## bcc Fe, b.c.c. input cell
PBEsol results
magnetic moment per atom: 2.1 μB per atom
observed: saturation moment per atom = 2.22 μB (bulk)

## tetragonal PbCdPtFe (space group P4mm)
WC results
magnetic moment per atom: 0.7 μB per atom